At the PBEsol on r2SCAN geometries level, an Y atom occupying an Ru site in amorphous Ru50Zr50 (mean across local environments, one per site) (remark: the same calculation in r2SCAN missed its lab check; a learned potential made the glass; some hops differ from the host atom's; only 1 site gave a value; sites were chosen for an easy hop of the host's atom) shows a difference in vacancy-mediated diffusion activation energy from Ru self-diffusion, taken as barrier difference less vacancy binding energy of -1.00 eV.